mBEEF predicts that Ti$_{2}$Nb$_{4}$N$_{3}$ (space group Cm, monoclinic) has a formation energy per atom of -1.12 eV per atom.

PBEsol gives ZrHfPt (space group P4/nmm) a formation energy per atom of -0.74 eV per atom.